rhombohedral ordered Sc0.5Al0.5N in R-3m, biaxially strained by -0.5% in the (10-10) plane by MACE-MPA-0 (machine-learned potential) -> ΔE vs. the undeformed cell 0.777 meV/atom, average of the two in-plane principal stresses (tension taken as positive) -2.522 GPa
B3 zinc oxide, (111) biaxial strain, ε∥ = +2%, ε⊥ = 0 by PBEsol+D3(BJ) -> ΔE vs. the undeformed cell 10.47 meV/atom, average of the two in-plane principal stresses (tension taken as positive) 6.684 GPa
tetragonal CuAgTi2 in P4mm, biaxially strained by +1.5% in the (001) plane by LDA (remark: doubtful: it includes the strain energy of another functional's geometry) -> ΔE vs. the undeformed cell 11.51 meV/atom
orthorhombic Ta2GeTe in Imm2, biaxially strained by -1.5% in the (010) plane by CHGNet 0.3.0 (machine-learned potential) (remark: doubtful: it relaxed to a cell whose proportions differ from the given one's by over 8%) -> ΔE vs. the undeformed cell 2.681 meV/atom, average of the two in-plane principal stresses (tension taken as positive) -0.950 GPa
HfTiO4 in Pmmm, +0.75% uniaxial strain along [010] by PET-OMat-S (machine-learned potential) -> ΔE vs. the undeformed cell 0.753 meV/atom, tension-positive uniaxial stress 2.744 GPa
rhombohedral NiFeO3 in R-3, (10-10) biaxial strain, ε∥ = +2%, ε⊥ = 0 by PET-OMat-S (machine-learned potential) -> ΔE vs. the undeformed cell 8.504 meV/atom, average of the two in-plane principal stresses (tension taken as positive) 6.341 GPa
monoclinic Ni6PtIrSi8 in Pm, (001) biaxial strain, ε∥ = +2.4%, ε⊥ = 0 by PET-OMat-S (machine-learned potential) -> ΔE vs. the undeformed cell 17.14 meV/atom, average of the two in-plane principal stresses (tension taken as positive) 8.373 GPa
Ruddlesden–Popper Ti2Sr3O7, uniaxially strained by -2.4% along [110], zero transverse strain by PET-OMat-S (machine-learned potential) -> ΔE vs. the undeformed cell 6.404 meV/atom, tension-positive uniaxial stress -6.627 GPa
LuLaIr6B4 in P6/mmm, +3% uniaxial strain along [0001], other dimensions held by PET-OMat-S (machine-learned potential) -> ΔE vs. the undeformed cell 11.01 meV/atom, tension-positive uniaxial stress 8.514 GPa
monoclinic ordered Sn0.5Ge0.5Se2 in P2/m, uniaxially strained by +2% along [001], zero transverse strain by LDA -> ΔE vs. the undeformed cell 3.350 meV/atom, tension-positive uniaxial stress 2.251 GPa
rhombohedral magnesium peroxide in R-3m, under +5.4% shear between [1-100] and [0001] by PBE -> ΔE vs. the undeformed cell 5.317 meV/atom, shearing stress (τ) 3.063 GPa
tetragonal NbTiBa2O6 in P4/mmm, (001) biaxial strain, ε∥ = +2%, ε⊥ = 0 by PET-OMat-S (machine-learned potential) -> ΔE vs. the undeformed cell 12.18 meV/atom, average of the two in-plane principal stresses (tension taken as positive) 6.805 GPa
Heusler InAg2Li in Fm-3m, +1% [111] uniaxial strain by CHGNet 0.3.0 (machine-learned potential) -> ΔE vs. the undeformed cell 0.098 meV/atom, tension-positive uniaxial stress 0.209 GPa
orthorhombic WSnO5 in Amm2, biaxially strained by -2% in the (010) plane by MACE-MPA-0 (machine-learned potential) -> ΔE vs. the undeformed cell 15.28 meV/atom, average of the two in-plane principal stresses (tension taken as positive) -8.841 GPa
hexagonal actinium nitride in P63mc, (0001) biaxial strain, ε∥ = +1.5%, ε⊥ = 0 by TPSS -> ΔE vs. the undeformed cell 6.409 meV/atom, average of the two in-plane principal stresses (tension taken as positive) 2.733 GPa
rhombohedral BiFeO3 in R3c, +1% biaxial strain in the (0001) plane by MACE-MPA-0 (machine-learned potential) -> ΔE vs. the undeformed cell 2.275 meV/atom, average of the two in-plane principal stresses (tension taken as positive) 2.774 GPa